First-principles data

When manganese atom replacing rhodium at the Σ3 [1-10](112) symmetric tilt grain boundary in RhAl of CsCl type (1 solute atom per 0.87 nm²) is calculated with DFT-r2SCAN (remark: not checked against measurements), the segregation energy from a substitutional site in bulk RhAl (negative if bound) (most stable site) is -0.39 eV.